PET-MAD-S 1.6 (machine-learned potential) predicts that Cd3Zn2STe4 (space group Cm) (-3.6% biaxial strain in the (010) plane) has an energy difference ΔE with respect to the unstrained lattice of 18.85 meV per atom and an average in-plane normal stress (+ tensile, − compressive) of -2.825 GPa.
DFT (LDA) predicts that delafossite YCuO2 (space group R-3m, rhombohedral) (+1% strain applied along the [11-20] axis) has an energy difference ΔE with respect to the unstrained lattice of 0.739 meV per atom and a uniaxial tensile stress (negative in compression) of 1.512 GPa.